First-principles data

K3NiO2(O2)2 (C2/c) by r²SCAN → site magnetic moment (max.) 0.67 μB, volume magnetization μ0M 0.19 T, E(lowest non-FM order) − E(FM) 3 meV per magnetic atom